Simulation summary

Within r2SCAN+U, NaMgNiAtO6 (P312) is found to have a splitting between the top valence band and the next same-spin band of 0.00 eV.
BiMnO4 (P2/c) was studied in r2SCAN+U, where its splitting between the top valence band and the next same-spin band equals 0.00 eV.
Li3MnO2F2 (Cmmm) was studied in r2SCAN+U, where its splitting between the top valence band and the next same-spin band equals 0.27 eV.
Within r2SCAN+rVV10, Rb3NpSb2Te6 (C2/m) is found to have a splitting between the top valence band and the next same-spin band of 0.04 eV.